La12Ni6Cd (Im-3) by r2SCAN meta-GGA → magnetic moment per atom 0.00 μB per atom
orthorhombic Nd3GaO6 (Cmc2_1) by HSE06 hybrid DFT (remark: 4f moments left out) → magnetic moment per atom 0.00 μB per atom
tetragonal LaAgOTe (P4/nmm) by r2SCAN+rVV10 → magnetic moment per atom 0.00 μB per atom
cubic Cd24Be7SnSe32 (P-43m) by r2SCAN+rVV10 → magnetic moment per atom 0.00 μB per atom
monoclinic K2Ti4O9 (C2/m) by r2SCAN+rVV10 → magnetic moment per atom 0.00 μB per atom
hexagonal CaZrNi2As2 (P6_3/mmc) by r2SCAN meta-GGA → magnetic moment per atom 0.00 μB per atom
Ti6Ga2O (Fm-3m) by r2SCAN meta-GGA → magnetic moment per atom 0.00 μB per atom
NaLiTe (Pnma) by r2SCAN+rVV10 → magnetic moment per atom 0.00 μB per atom
monoclinic Na3SnTaSi3O12 (Cc) by r2SCAN+rVV10 → magnetic moment per atom 0.00 μB per atom
orthorhombic Y3ZnC3 (Pmma) by r2SCAN+D4 → magnetic moment per atom 0.00 μB per atom
tetragonal ordered ZnSn0.5Si0.5As2 (I-4) by HSEsol → magnetic moment per atom 0.00 μB per atom
K4ZrSe4 (P42/nmc) by r2SCAN+rVV10 → magnetic moment per atom 0.00 μB per atom
NaMgBO3 (C2/c) by r2SCAN meta-GGA → magnetic moment per atom 0.00 μB per atom
triclinic CeHf7O16 (P1) by r2SCAN meta-GGA → magnetic moment per atom 0.00 μB per atom
trigonal In36ReTe18Se17 (P3m1) by r2SCAN+rVV10 (remark: the magnetic order is undecided) → magnetic moment per atom 0.04 μB per atom
trigonal Ag8ZnAl7O16 (P-3m1) by r2SCANh → magnetic moment per atom 0.03 μB per atom
orthorhombic MgCd2Se3 (Cmc2_1) by r2SCAN+rVV10 → magnetic moment per atom 0.00 μB per atom
triclinic In17GaMo3O36 (P1) by HSE06 hybrid DFT → magnetic moment per atom 0.00 μB per atom
tetragonal LiMgTa2N4 (I-4m2) by r2SCAN meta-GGA → magnetic moment per atom 0.00 μB per atom
rhombohedral MgGe(BO3)2 (R-3) by r2SCAN meta-GGA → magnetic moment per atom 0.00 μB per atom
cubic TiCu3 (Pm-3m) by r2SCAN+rVV10 → magnetic moment per atom 0.39 μB per atom
monoclinic ordered ZnSnAs1.5P0.5 (C2) by r2SCAN meta-GGA → magnetic moment per atom 0.00 μB per atom
Ba3Ru2O9 (R-3m) by r2SCAN+U → magnetic moment per atom 0.00 μB per atom
orthorhombic MnV2O5 (Cmcm) by r2SCAN+rVV10 → magnetic moment per atom 0.00 μB per atom
Ca7CdGe16O40 (P1) by HSE06 hybrid DFT → magnetic moment per atom 0.00 μB per atom
hexagonal YIr3Ga2 (P6/mmm) by r2SCAN meta-GGA → magnetic moment per atom 0.00 μB per atom
rhombohedral Dy5Se4 (R-3m) by r2SCAN+rVV10 (remark: 4f moments left out) → magnetic moment per atom 0.00 μB per atom
tetragonal HfCuGeAs (P4/nmm) by r2SCAN meta-GGA → magnetic moment per atom 0.00 μB per atom
LiCd2InTe4 (I-42m) by r2SCAN+rVV10 → magnetic moment per atom 0.00 μB per atom
trigonal Ni7RhO16 (P-3m1) by r2SCAN+U+rVV10 (remark: the magnetic order is undecided) → magnetic moment per atom 0.04 μB per atom
tetragonal AlTi15O32 (P-4m2) by r2SCANh (remark: the magnetic order is undecided) → magnetic moment per atom 0.02 μB per atom
monoclinic In7TiV8O32 (C2/m) by HSE06 hybrid DFT (remark: the magnetic order is undecided) → magnetic moment per atom 0.02 μB per atom